Calculated properties

| Compound | Space group | System | Functional | Remark | Result | measured |
|---|---|---|---|---|---|---|
| Cd5Hg2SeTe6 | Imm2 | phosphorus replacing tellurium (site 1 of 3), substitution level 1/12 | MACE-MPA-0 (machine-learned potential) | - | substitution energy 0.97 eV | - |
| Si2GeSn | P3m1 | (11-20) surface, 4.1 Å film, hydrogen-capped | PBEsol | - | ionization potential 5.46 eV | - |
| 3R-tungsten disulfide | - | - | rev-vdW-DF2 | - | calculated band gap 0.98 eV | optical gap 2.07 eV (3R) |
| TaNbWC3 | I4mm | (110) surface plane, 4.4-Å-thick slab | PBE | - | density of states within about 0.2 eV of the Fermi level 0.412 states/eV per atom | - |
| ordered Mo0.75W0.25Se3 | P4 | - | GFN1-xTB (tight binding) | - | bulk modulus 39 GPa | - |
| CuBiTeSe | Pmc2_1 | (010) surface plane, 8.7-Å-thick slab | PBE+D3 | - | electron affinity 4.49 eV | - |
| TaMoSe4 | C2/m | isolated sheet, 3 ML | PBE+D3(BJ) | - | density of states within about 0.2 eV of the Fermi level 0.578 states/eV per atom | - |
| TiMoP2 | Imm2 | (010) surface plane, 4.9-Å-thick slab | r2SCAN | doubtful: the average over energy may be far from the value at the Fermi level itself, and can even change the other way | density of states within about 0.2 eV of the Fermi level 0.663 states/eV per atom | - |